Calculations on an O atom (bonded to 4 Zn; 3.16 Å from the defect) at interstitial H (charge -1; as a hydroxyl; nearest metals Zn at 2.5 Å, Ga at 2.6 Å, Zn at 2.6 Å, Ga at 2.8 Å and In at 2.8 Å) in a-InGaZnO4 (cooling rate 270 K/ps) with DFT-r2SCAN (remark: not checked against measurements; a learned potential made the glass; it may ionize in a larger cell; metals trap two of the electrons, and in HSE06 such forms are almost never as stable as charge +1; without the cell's charged background, about 0.2 eV higher per unit of positive charge; with the core hole its sign may differ) yield an O 1s XPS binding energy shift (initial-state approximation) referenced to the mean of all O sites in the defect-free film of -0.26 eV and an initial-state contribution to the O 1s binding energy shift, referenced to the same atom with no defect present of 0.01 eV.